Q: What does HSE06 give for Sc3AgAl3Ge2 [P-62m, no. 189]?
A: The density of electronic states g(E) within roughly 0.2 eV on either side of the Fermi level is 0.429 states/eV per atom.

Q: What does HSE06 give for Ga4Al3As3Sb4 [R3m] (on the lattice of Ga4Al3P3Sb4)?
A: The computed energy gap is 0.40 eV.

Q: What does r²SCAN give for rock-salt BaO [Fm-3m, no. 225] (pressure: 0.5 GPa)?
A: The unit cell dimension a is 5.531 Å, the density is 6.020 g cm⁻³, the ⟨dNN⟩ is 2.765 Å, the shortest O–X distance (X in the first shell) is 2.765 Å, the longest O bond length in the first coordination shell is 2.765 Å and the volume change is -0.633 %.
As measured, BaO (Fm-3m) at ambient pressure has a = 5.52 Å and a density of 5.992 g/cm³.

Q: What does HSE06 give for Sr2HfO4 [Pbam, no. 55] ((001) plane strained biaxially by -3%)?
A: The computed energy gap is 5.00 eV.

Task: estimate the GFN1-xTB (tight binding) result for ordered Sn0.2Ge0.8 [Imma, no. 74].
Answer: volume 25.8 Å³/atom

Task: estimate the r²SCAN+SOC result for YRuGeSi2 [Fmm2, no. 42].
Answer: volume 17.6 Å³/atom

Task: estimate the HSE06 result for Pb4SnSe2Te3 [R3m] (-4.5% biaxial strain in the (0001) plane, other dimensions held).
Answer: computed energy gap 0.00 eV

Task: estimate the Stillinger-Weber (force field) result for Hg7S5Se2 [R3m, no. 160].
Answer: G_VRH 22.44 GPa, E_VRH 60.20 GPa, stiffness matrix element C11 96.26 GPa, stiffness matrix element C12 48.66 GPa, stiffness matrix element C13 44.90 GPa and stiffness matrix element C33 99.16 GPa

Task: estimate the r²SCAN+D4 result for Rb2Ra2S3 [C2/m, no. 12] (remark: doubtful).
Answer: hole effective mass mh* harmonically averaged over directions 1.173 m_0

Task: estimate the r²SCAN result for rock-salt HfN [Fm-3m] (+1.8% shear strain between [001] and [110]) (remark: without LO-TO splitting).
Answer: maximum zone-center phonon frequency (no LO-TO splitting) 494 cm^-1

Task: estimate the SCAN result for Cs2RbInF6 [Fm-3m, no. 225].
Answer: computed energy gap 6.26 eV

Task: estimate the vdW-DF3-opt2 result for Mg4HgZnO6 [P-3m1, no. 164].
Answer: average electron effective mass 0.40 m_0